First-principles data

According to HSE06 ΔSCF on r2SCAN+rVV10 geometries, a surface Hf atom (bonded to 6 O, and to N of the adsorbate; 1.6 Å below the adsorbate-free surface's top heavy atom) beside the adsorbed product of the step O-Ta(NMe2)4* + H2O → O-Ta(NMe2)3(OH)* + HNMe2 (earlier: Ta(NMe2)5 binds at O-H and loses NMe2 as HNMe2) on hydroxylated (-111) surface of monoclinic HfO2 with 2.3 terminal and 2.3 bridging OH groups per nm² (coverage 0.76 × 10¹⁴ cm⁻²) (remark: its lab check passed, but had no case like this; the product may have lower forms; less sure for a transition metal in a compound) has a ΔE_B(Hf 4f7/2) relative to the substrate line of -0.09 eV.